First-principles data

formula  space group  system  theory  density of states within about 0.2 eV of the Fermi level [states/eV per atom]
BaRu2Ge2  Fddd  (100) surface, 11.0 Å film  DFT-PBEsol  0.685
Heusler YCu$_2$In(110) surface  Fm$\bar{3}$m  slab thickness = 9.2 Å  DFT-PBEsol  0.562
Ta$_5$NbW$_6$(001) surface  Immm  slab thickness = 13.6 Å  DFT-r2SCAN  0.790
Hf2CuGe  P21/m  (010) surface, 11.2 Å film  DFT-HSE06  0.608